* VOF2(OH)(H2O)⁻ (aq), distorted trigonal bipyramidal, doublet: ωB97M-V/SMD//B3LYP-D4 with no outer waters lowest Wiberg bond order from V to F 0.50, highest Wiberg bond order from V to F 0.51, Wiberg bond order from V to oxo 1.85, Wiberg bond order from V to hydroxide 0.65, Wiberg bond order from V to water 0.26
* α-Ge, P–As complex (P_Ge–As_Ge), lowest formation energy configuration for each q: HSE06 (remark: the pair may not be bound) isotropic principal value of the elastic dipole (positive if it expands the crystal) (charge +2, Fermi level at the valence band top) 0.2 eV
* dissociation of adsorbed CH3N(CH3)CHCHN(CH3)CH3 into adsorbed CH3N(CH2)CHCHN(CH3)CH3 and an adsorbed H atom on Ni-terminated δ-Ni2Si(100) (axes b < a < c): rev-vdW-DF2 C-H distance in the transition state (breaking bond) 1.57 Å, magnitude of the transition state's imaginary frequency (rigid slab) 906 cm-1, net Bader charge on the adsorbate in the transition state 0.10 e, zero-point correction to the forward barrier -0.19 eV
* polar orthorhombic (Pca21) Hf0.5Zr0.5O2 with Ba on 3.12% of the cation sites and compensating vacancies on 1.56% of the O sites, (001) film at -1% biaxial strain, one quasi-random Zr16Hf15BaO63 cell: PBEsol (remark: not checked against measurements) lattice constant a 5.210 Å, lattice constant b 4.987 Å, lattice constant c 5.118 Å
* a-InZnO (In:Zn = 1:3), Zn atom (neighbours O at 1.94, 1.97, 2.03 and 2.24 Å; nearest metal Zn at 2.75 Å; 2.28 Å from the defect) at an O vacancy (charge +1; the missing O was bonded to 2 In and 2 Zn; nearest metals In at 1.8 Å, Zn at 2.3 Å, In at 2.6 Å, Zn at 3.2 Å and Zn at 3.3 Å): r²SCAN (remark: a learned potential made the glass; it may ionize in a larger cell; this form is never the stable one in HSE06) net s spin on the atom (in its PAW sphere) 0.004 electrons, net p spin on the atom (in its PAW sphere) 0.004 electrons, net d spin on the atom (in its PAW sphere) 0.005 electrons
* bare alpha-Al2O3 (0001), C atom (bonded to 3 H and C) of intact adsorbed EtSH, surface coverage 0.73 nm⁻²: r²SCAN ΔSCF on r²SCAN+rVV10 geometries (remark: its lab check passed, but had no case like this) core-level C 1s binding energy (from the vacuum level of the adsorbate-free surface, calibrated to one measured line) 290.57 eV
* non-crystalline Si2N2O, reaction Si-N + H2O → Si-OH + H-N of one molecule with one Si-N bond, one bond selected for low ETS, r = 1.88 Å, CN(attacked Si) = 4 N, CN(leaving N) = 3 Si, θ(Si–N–Si) = 89° and 156° relative to the bond: r²SCAN+rVV10 (remark: this method missed its lab check on reaction energies; a learned potential made the glass) reaction energy (from the free gas and the empty glass, negative if favourable) -1.40 eV
* adsorbate-free W(110), O atom (bonded to H and C, and to W of the surface) of intact adsorbed BuOH, surface coverage 0.88 nm⁻²: r²SCAN ΔSCF on r²SCAN+rVV10 geometries (remark: its lab check passed, but had no case like this) core-level O 1s binding energy (from the Fermi level, calibrated to one measured line) 533.51 eV
* reaction C2H4* → 2 CH2* on Si/Ti-terminated C54-TiSi2(131) (axes a < b < c): r²SCAN+rVV10//rev-vdW-DF2 (remark: the same calculation in rev-vdW-DF2 missed its lab check) activation barrier from the adsorbed reactant 1.45 eV, energy of the transition state relative to the gas-phase reactant -0.06 eV
* interstitial O in amorphous In-Ga-Zn oxide (In:Ga:Zn = 1:4:1), mean over sites, Fermi level at the conduction band minimum, against ½O2: DD-PBE0 (remark: a learned potential made the glass; not checked against measurements, and a related check on crystals missed) formation energy (charge 0) 0.90 eV, formation energy (charge -2) -2.68 eV
* gaseous Ti(MeCp)Br3, name: tribromo(methylcyclopentadienyl)titanium: ωB97M-V//ωB97X-D3(BJ) change in the cation's energy on relaxing from the neutral's geometry -0.32 eV, change in the anion's energy on relaxing from the neutral's geometry -0.43 eV
* clean Si(001)-2x1 with its in-plane lattice constant changed by −3.0%, reaction Ge2H6(g) → GeH3* + GeH3* (dissociative adsorption; the two halves go to facing atoms of two dimer rows) at whichever two nearby dimer atoms give the lowest path (bare Si and bare Si), cell cross-section 2.22 nm² parallel to the surface: r²SCAN+rVV10 (remark: a state with two lone dangling bonds may have a lower, spin-polarized form) zero-point correction to the reaction energy (from the separated reactants to the product) 0.05 eV
* wurtzite Al0.67Sc0.33N with 16.7% B on the cation sublattice, biaxially strained (+2%) (0001) film, single Al24Sc16B8N48 SQS, coherent polarization reversal through the layered hexagonal phase: LDA (remark: not checked against measurements) switching barrier 186.2 meV per formula unit, energy of the reversed state relative to the start, with the dopants left in place 44.4 meV per formula unit
* interstitial H near the pseudomorphic Al0.25Ga0.75N/GaN(0001) interface, 5.0 Å into the Al0.25Ga0.75N from interface 1, the Ga face, (0001), of GaN against Al0.25Ga0.75N, bonded to 1 N at charge +1, bonded to 1 Al + 2 Ga at charge -1: HSE06 (remark: one site in one model; this method missed its lab check) isotropic H-1 hyperfine coupling of the atom with the most spin (charge state 0) 1182.4 MHz
* H interstitial in amorphous Ga-Zn-O (Ga:Zn = 1:1), total charge -1, r(Ga–H) = 1.54 Å, r(H···O) = 2.24 Å to the nearest O: r²SCAN (remark: a learned potential made the glass; this method's wavenumbers just missed their lab check) highest harmonic wavenumber of H 2023 cm-1, Bader charge of H -0.33 e
* the reaction N2O* → N2* + O* on Ru(0001) precovered with 1.9 (EtCp) per nm², 1.59 nm² cell: harmonic transition-state theory on r²SCAN+rVV10//rev-vdW-DF2 (remark: the same calculation in rev-vdW-DF2 missed its lab check on clean surfaces' barriers; the barrier may be too high, as the path starts above the reactants' lowest state; the saddle has no imaginary mode on a rigid slab; the saddle is mainly another motion than the bond's breaking) log10 of the forward rate constant in s⁻¹ (200 °C) 6.3, log10 of the forward rate constant in s⁻¹ (300 °C) 7.5, log10 of the forward rate constant in s⁻¹ (400 °C) 8.4, log10 of the backward rate constant in s⁻¹ (300 °C, per site at unit coverages) -15.7, log10 of the reaction probability per collision from the gas (300 °C, if the layer doesn't block it) 0.0
* gas-phase dissociation SiH3(iBu) → SiH2(iBu) + H: CCSD(T)//ωB97X-D3(BJ) (remark: not checked against measurements) bond dissociation energy at 0 K 3.92 eV
* MoSi2 (I4/mmm), C11b structure, in shear on (011) along [100], other stresses relaxed: RPBE (remark: past the first instability in r2SCAN) true shear stress (at 17.5% shear strain) 24.7 GPa, true shear stress (at 19.2% shear strain) 24.3 GPa, true shear stress (at 21% shear strain) 22.9 GPa
* hydrogenated amorphous silicon carbonitride (SiCN:H) with 39% H (modelled as Si36N22C28H54), reaction Si-H + H2 → Si-H + H2 of one molecule with one Si-H bond, at one 1.48 Å bond picked as typical, with the attacked Si bonded to 1 H, 1 N and 2 C, and the leaving H to 1 Si, with the molecule beside it, before it reacts: r²SCAN+rVV10 (remark: the glass is a bond-switching model) distance from the attacked Si to the leaving H 1.48 Å, distance from the attacked Si to the molecule's attacking H 4.90 Å, distance from the molecule's attacking H to the transferred H 0.75 Å, distance from the leaving H to the transferred H 4.93 Å
* aqueous cleavage of the Si-N bond of Si(NHSiH3)3-NH2 (a cluster model of silicon nitride) by HO2⁻ (keeping its O-O bond), 3 additional explicit H₂O, etchant at 1 mol L⁻¹, associative reaction path: LC-ωPBE-D3(BJ)/SMD//B3LYP-D4 (remark: this method missed its lab check; the change with temperature is unreliable; ωB97M-V's Si-N barriers are far below those from measured etch rates) log10 of the Eyring rate per bond in s⁻¹ (80 °C, 1 mol/L of etchant) 3.0
* amorphous In-Zn oxide (In:Zn = 1:1), Zn atom (neighbours O at 1.95, 1.97, 1.98 and 2.03 Å; H at 1.74 Å; nearest metal Zn at 2.92 Å; 1.74 Å from the defect) at interstitial H (charge 0; as H on metal; nearest metals Zn at 1.7 Å, Zn at 1.8 Å, In at 3.0 Å, In at 3.1 Å and Zn at 3.2 Å): r²SCAN (remark: a learned potential made the glass; the structure isn't a minimum in HSE06; the isotropic part lacks core polarization; this form is never the stable one in HSE06) isotropic ⁶⁷Zn hyperfine coupling -57.6 MHz, principal ⁶⁷Zn hyperfine value (smallest in size) -42.0 MHz, principal ⁶⁷Zn hyperfine value (middle in size) -55.8 MHz, principal ⁶⁷Zn hyperfine value (largest in size) -75.1 MHz
* gaseous NbI4, name: niobium tetraiodide: ωB97M-V//ωB97X-D3(BJ) Nb 4d share of the orbital emptied by vertical ionization 63 %, I 5p share of the orbital emptied by vertical ionization 33 %, root-mean-square radius of the orbital emptied by vertical ionization 1.9 Å
* CaBe2Ge2 (P4/nmm), r2SCAN structure: LAK product ρλ of resistivity and mean free path (constant mean free path, along a) 15.3 ×10⁻¹⁶ Ω m², product ρλ of resistivity and mean free path (constant mean free path, along c) 112 ×10⁻¹⁶ Ω m², product ρλ of resistivity and mean free path (constant mean free path, from the conductivity's mean over directions) 21.5 ×10⁻¹⁶ Ω m²
* gaseous Ni(iPr-fmd)2, iPr-fmd: N,N'-diisopropylformamidinato: ωB97M-V//PBE0-D3(BJ) (remark: a ground state's spin is unsure) ground-state spin multiplicity 1